With r²SCAN, we obtain for the Ba_K defect in rhombohedral KRb2Au3Sb2 (R-3m) (1/4 substitution) (remark: doubtful) a substitution energy of -0.2 eV.

Calculations on the trigonal CdZnTe2 (11-20) surface (P3m1) (d_slab = 6.8 Å) with GGA-PBE yield a calculated smallest direct gap of 1.908 eV.

With GGA-PBE, we obtain for the Br_S defect in stannite-type copper manganese tin sulfide (x_Br = 25%) a lattice constant a of 5.773 Å, a lattice constant c of 11.05 Å, a mean distance from the doped site to its 4 nearest neighbours of 2.808 Å and a change in volume per atom of 11.28 %.

With GGA-PBE, we obtain for the monoclinic CoNiAl2 (100) surface (P21) (d_slab = 4.6 Å) a work function of 4.6 eV.

Calculations on a neutral P vacancy in CaGa2P2 (P63/mmc) (30-atom cell) with GGA-PBE (remark: doubtful: the moment doesn't fit the electron count, so bands are partly filled on this k-mesh) yield a net spin moment of the cell of 0.623 μB and a largest spin moment on one atom of 0.048 μB.

With r²SCAN, we obtain for triclinic TiSnGeSiO8 (P1) a density of 2.990 g/cm³, a mean distance to the nearest neighbour of 1.712 Å, a lattice constant a of 5.382 Å, a lattice constant b of 5.430 Å, a lattice constant c of 7.514 Å and a mean distance from Sn to its 4 nearest neighbours of 1.939 Å.

Calculations on the C_O defect in cubic Zr4Pd2O (Fd-3m) (1/4 substitution) with GGA-PBEsol yield a lattice constant a of 12.40 Å, a mean distance from the doped site to its 6 nearest neighbours of 2.282 Å and a change in volume per atom of 0.447 %.

Calculations on tetragonal Na3AsSe4 (P-421c) with GGA-PBE yield a calculated band gap of 0.5 eV.

Calculations on the (10-10) surface of h-MgO (P63/mmc) (18.3 Å film) with MACE-MPA-0 (machine-learned potential) yield a surface energy of 1.0 J/m². When MgO (phase not stated) is measured, the surface energy is 1.2 J/m² (single crystal, effective cleavage initiation energy, approximate mean, precracked and tested at 77 K, double-cantilever beam cleavage).

With GGA-PBE, we obtain for the Hf_i^{×} defect in rhombohedral HfZrCN (R3m) (28-atom simulation cell) a largest shift of a host atom of 0.513 Å.

Calculations on a sheet of WMoTe4 (Cm) (2 layers) with revPBE (remark: doubtful) yield an ionization potential of 4.6 eV.

With GGA-PBE, we obtain for monoclinic Pt5PdSi3 (C2) a density of states within about 0.4 eV of the Fermi level of 0.290 states/eV per atom.

Calculations on the orthorhombic PtNiGe2 (010) surface (Pmc21) (d_slab = 6.0 Å) with GGA-PBEsol yield a surface energy of 1.9 J/m².

Calculations on the Cl_Se defect in hexagonal MoNbS2Se2 (P-6m2) (1/8 substitution) with GFN1-xTB (tight binding) yield a density of states within about 0.4 eV of the Fermi level of 0.415 states/eV per atom.

Calculations on the rhombohedral Pb4SnS2Te3 (11-20) surface (R-3m) (d_slab = 8.8 Å) with GGA-PBEsol yield a calculated band gap of 0.9 eV.

With revTPSS, we obtain for the B_i^{×} defect in hexagonal WVN2 (P63/mmc) (32-atom simulation cell) a density of states within about 0.4 eV of the Fermi level of 0.313 states/eV per atom.